Simulation summary

We ran transition-state theory on PBEsol on a single Ta adatom at a square-microfacet (A-type) step on the Pd(111) surface (remark: the same calculation in r2SCAN+rVV10 missed its lab check on barriers; the adatom is metastable, as it's lower once it enters or rearranges the surface; the prefactor is assumed, and may be tenfold off) and found that its rate constant k(25 °C) per path for terrace hops is 2.9e+10 s⁻¹ and its rate constant k(100 °C) per path for terrace hops is 7.4e+10 s⁻¹.
When Cr on Si's site in Si2N2O (space group Cmc21) (net spin 1 μB at charge +1 and 2 μB at charge 0) is calculated with DFT-HSE06 (remark: such values missed their lab check), the PL band width W(0 K) for electron capture by the +1 state is 0.62 eV.
When C trapped at a vacancy of Hf in HfN (space group Fm-3m) (C next to 1 N, host N displaced off the lattice sites) is calculated with RPBE on rescaled r²SCAN geometries (remark: not checked against measurements), the ZPE-uncorrected E_bind(C_i–vacancy) with attraction taken as positive is 0.65 eV and the trapping energy of interstitial carbon at the vacancy (positive if trapping is favourable, including r2SCAN zero-point energy) is 0.62 eV.
We ran DFT-HSE06 on B on Mg's site next to Na on Mg's site in MgO (space group Fm-3m) (charge -1, spin 1/2, about Cs symmetry, nucleus: B with 3 O at 1.52 to 1.57 Å, 2 Mg at 2.53 Å and 1 Na at 2.56 Å, part of the defect and with the most spin) (remark: in a test radical the isotropic part was over 25% off the all-electron value) and found that its a_iso(¹¹B) is 634 MHz and its dipolar hyperfine coupling T of ¹¹B (A∥ = a_iso + 2T) is 37.5 MHz.
When the Ni-F complex formed by replacing two Cu atoms with one Ni and one F in Cu (copper) (space group Fm-3m) (108-site supercell, 3.00 Å apart on lattice sites 2.53 Å apart, no shared host neighbours) is calculated with RPBE on rescaled r²SCAN geometries (remark: the same calculation in r2SCAN missed its lab check on indium's pairs in Cu and Ag), the binding energy (positive for attraction) is -0.115 eV.
We ran r²SCAN+rVV10 on the reaction Y* + 3 F* + Hhfac(g) → YF2(hfac)(g) + HF(g) at the added Y atom (originally bonded to 6 F) on YF3(010) with one added YF3 unit (1.66 nm² cell) (remark: this method missed its lab check on which materials etch) and found that its net reaction energy per atom removed is 2.68 eV.
When the Ti_Si-P_Si associate in β-trisilicon tetranitride (charge -2, C1 symmetry, local vibrational mode: the only one found about its light atoms, mostly of atoms other than the defect's P, in a phonon gap) is calculated with DFT-r2SCAN, the fraction of the mode's kinetic energy on one N atom 1.74 Å from the defect P atom is 0.49, the fraction of the mode's kinetic energy on a nearby Si atom is 0.09, the fraction of the mode's kinetic energy on one N atom 1.66 Å from the defect P atom is 0.06 and the fraction of the mode's kinetic energy localized on the defect's P atom is 0.05.
When a single Mn adatom on W(211) is calculated with transition-state theory on RPBE with PBEsol's prefactor (remark: the same calculation in r2SCAN+rVV10 missed its lab check on barriers; the prefactor is assumed, and may be tenfold off), the kex per path, adatom ↔ surface atom (T = 25 °C) is 1.2e-21 s⁻¹, the kex per path, adatom ↔ surface atom (T = 100 °C) is 6.3e-15 s⁻¹, the kex per path, adatom ↔ surface atom (T = 250 °C) is 2.9e-07 s⁻¹ and the kex per path, adatom ↔ surface atom (T = 400 °C) is 0.0052 s⁻¹.
When 4H-SiC(000-1)–H (one H per topmost C) after I substitution at 6.1 sites per nm² (surface area of 0.98 nm² per cell) is calculated with rev-vdW-DF2//r²SCAN+rVV10 (remark: on the hexagonally stacked one of this polytype's two terraces; r2SCAN+rVV10 missed its lab check on level shifts), the shift of the vacuum level from the unmodified surface, relative to the potential deep in the slab is 1.18 eV.
We ran r²SCAN molecular dynamics on one impact of a neutral 25 eV Ar atom on bare amorphous Al2O3 (incident along the normal, on a line that passes 0.83 Å from O 1.5 Å below the top and 1.21 Å from Al 1.9 Å below the top, slab at 0 K) (remark: one trajectory, not a mean; a learned potential made the glass) and found that its E_kin of the remaining atoms at the final time step (266 fs) is 6.39 eV, its potential energy change at the end of the simulation (266 fs) is 8.72 eV and its cumulative energy removed by heat-bath damping at the end of the run (t = 266 fs) is 7.39 eV.
When the reaction Rh(acac)(cod)* → Rh(CH3C(O)CHC(CH2)O)(cod)* + H* on Rh(211) precovered with 7.9 NH per nm² (1.78 nm² cell, acac: acetylacetonate, cod: 1,5-cyclooctadiene) is calculated with rev-vdW-DF2 (remark: this method missed its lab check on clean surfaces' barriers), the activation energy from the adsorbed reactant is 1.16 eV.
When rock salt AlN with Sb on 4.17% of the cation sites (stress-free, one quasi-random Al46Sb2N48 cell) is calculated with r²SCAN+rVV10, the average effective coordination number of Al is 5.9, the mean bond length at Al sites is 2.033 Å, the average effective coordination number of Sb is 6.0, the mean bond length at Sb sites is 2.224 Å, the average effective coordination number of N is 5.9 and the mean bond length at N sites is 2.037 Å.
When the O atom (of those within 4 Å) whose 1s level changes most at an O vacancy (charge +2) in amorphous oxide with a metal composition of In:Ga:Zn = 1:2:1 is calculated with HSE06 ΔSCF on r²SCAN geometries (remark: not checked against measurements; a learned potential made the glass; some sites aren't minima in HSE06; some sites include a lasting rearrangement of the glass), the 1σ spread of the O 1s core-level binding-energy shift over 34 sites is 0.45 eV.
We ran rev-vdW-DF2 on the band of the symmetric Al-C stretch of CH3 bonded to Al (mixed with the rock of CH3 bonded to Al; the higher in wavenumber of 2 such; one mode per cell) at the reacting site after the step O-SiMe3* + Al2Me6 → O-Al2Me5* + SiMe4 (earlier: SiMe3(NMe2) binds at O-H and loses NMe2 as HNMe2) on (101) surface of α-cristobalite SiO2 with 4.9 Q³ silanols/nm² (in-plane cell area of 1.6 nm²) (remark: such values missed their lab check in r2SCAN+rVV10; the product may have lower forms) and found that its harmonic wavenumber is 578 cm⁻¹.
When an O atom (bonded to 2 In, 1 Ga and 1 Zn; 2.35 Å from the defect) at an O vacancy holding one H (charge -1; as H on metal; the missing O was bonded to 3 In and 1 Ga; nearest metals Ga at 1.6 Å, In at 1.8 Å, In at 2.3 Å, In at 2.7 Å and In at 3.4 Å) in amorphous oxide with a metal composition of In:Ga:Zn = 3:1:1 is calculated with HSE06 on r²SCAN geometries (remark: such values missed their lab check; a learned potential made the glass; metals trap two of the electrons, and in HSE06 such forms are almost never as stable as charge +1), the ¹⁷O C_Q is 1.80 MHz.
We ran DFT-r2SCAN on an O atom (neighbours Zn at 1.90 Å (which has 4 O), Zn at 1.93 Å (4 O), Zn at 2.06 Å (4 O), Ga at 2.06 Å (5 O); 3.17 Å from the defect) at interstitial H (charge -1; as H on metal; nearest metals Zn at 1.7 Å, Zn at 1.9 Å, Zn at 2.0 Å, Zn at 3.1 Å and Zn at 3.4 Å) in amorphous oxide with a metal composition of In:Ga:Zn = 1:3:6 (remark: not checked against measurements; a learned potential made the glass; usually not the lowest form at this charge; includes a lasting rearrangement of the glass; without the cell's charged background, about 0.2 eV higher per unit of positive charge; with the core hole its sign may differ) and found that its O 1s BE shift (initial state only) vs. mean O BE of the defect-free film is -0.19 eV and its O 1s binding energy shift in the initial-state approximation, relative to the same atom without the defect is 0.46 eV.